Simulation summary

## amorphous InGaZnO$_4$ with a low mass density of 5.24 g cm⁻³, O atom (neighbours Ga at 1.75 Å (which has 4 O), Zn at 1.90 Å (4 O), In at 2.16 Å (4 O); 3.3 Å from the defect) at an O vacancy holding one H (charge -1; as H on metal; the missing O was bonded to 2 In and 2 Zn; nearest metals In at 1.7 Å, Zn at 1.8 Å, In at 2.1 Å, Zn at 2.3 Å and Ga at 3.4 Å)
LAK ΔSCF on r2SCAN geometries results
remark: not checked against measurements; a learned potential made the glass; it may ionize in a larger cell; metals trap two of the electrons, and in HSE06 such forms are almost never as stable as charge +1; without the cell's charged background, about 0.2 eV higher per unit of positive charge
ΔBE(O 1s) relative to the O mean in the defect-free film: -0.48 eV